{"formula": "fluorinated monoclinic HfO₂(1̄11) with 18.3 × 10¹⁴ F atoms/cm²", "case": "one impact of a neutral 50 eV Ar atom, incident at 75° from the normal, on a line that passes 0.66 Å from F 1.8 Å above the top and 1.29 Å from F 1.0 Å above the top, slab at 0 K, depths below the host's highest atom, negative above it", "xc": "r²SCAN molecular dynamics", "remark": "one trajectory, not a mean", "nearest-neighbor distance of the projectile at t = 99.2 fs [Å]": 3.50}